Simulation summary

CO adsorbed on Si-terminated PtSi(011) (axes b < a < c) precovered with 15.8 Si per nm², 1.58 nm² cell by rev-vdW-DF2 (remark: the surface itself rearranges; the search may have missed a lower arrangement of the layer) => Bader charge on the adsorbate (net) -2.67 e, ΔWF on adsorption 0.13 eV, harmonic ν_max of the adsorbate 865 1/cm
H2 on Mo(321) in the presence of preadsorbed Cp (2.4 × 10¹⁴ cm⁻²), 1.67 nm² cell by rev-vdW-DF2 (remark: the layer has a lower arrangement that the search missed) => Bader charge on the adsorbate (net) -0.23 e, ΔWF on adsorption 0.01 eV, harmonic ν_max of the adsorbate 2215 1/cm
adsorbed Ir(cyclo[CCH2CH2CHCHCH2CH2CH])(EtCp) on the Ir(100) slab by rev-vdW-DF2 (remark: an adsorbate's ring lies on the surface, and has nearly left its metal) => Bader charge on the adsorbate (net) -0.38 e, ΔΦ (after minus before adsorption) at one adsorbate per 1.86 nm² -1.30 eV, harmonic ν_max of the adsorbate 3020 1/cm
Cl adatom on Co/Si-terminated CoSi(100) with 3.4 N(CH3)2 per nm² preadsorbed, 1.17 nm² cell by rev-vdW-DF2 => Bader charge on the adsorbate (net) -0.59 e, ΔWF on adsorption 0.41 eV, harmonic ν_max of the adsorbate 231 1/cm